DFT results

Crystal & Space group & System & Functional & Remark & Result \\
\hline
tantalum nitride & P$\bar{6}$m2, hexagonal & cleavage along a (10$\bar{1}$0) plane doped with S at N sites, WC-type, S at 2.95 atoms/nm² (1 per 4 primitive cells of the plane), neutral cell, cleavage between planes 1.70 Å apart, N outermost on one fracture face and Ta on the other & r²SCAN & r2SCAN probably overstates the clean faces' magnetism & rigid-body separation energy E$_{sep}$ at a crack opening of 0.25 Å 0.644 J m-2; rigid-body separation energy E$_{sep}$ at a crack opening of 0.45 Å 1.679 J m-2; rigid-body separation energy E$_{sep}$ at a crack opening of 0.55 Å 2.250 J m-2; rigid-body separation energy E$_{sep}$ at a crack opening of 0.65 Å 2.822 J m-2; rigid-body separation energy E$_{sep}$ at a crack opening of 0.9 Å 4.100 J m-2; rigid-body separation energy E$_{sep}$ at a crack opening of 1.4 Å 5.224 J m-2 \\
Si & Fd-3m & cleavage through a sheet of interstitial Ni in the (111) plane, 1.95 Ni per nm² or 1 per 4 primitive cells of the plane, neutral cell, cut between atomic planes 2.36 Å apart & r²SCAN & - & rigid-body separation energy E$_{sep}$ at a crack opening of 0.25 Å 0.243 J m-2; rigid-body separation energy E$_{sep}$ at a crack opening of 0.45 Å 0.615 J m-2; rigid-body separation energy E$_{sep}$ at a crack opening of 0.56 Å 0.837 J m-2; rigid-body separation energy E$_{sep}$ at a crack opening of 0.65 Å 1.020 J m-2; rigid-body separation energy E$_{sep}$ at a crack opening of 0.9 Å 1.507 J m-2; rigid-body separation energy E$_{sep}$ at a crack opening of 2.2 Å 3.042 J m-2 \\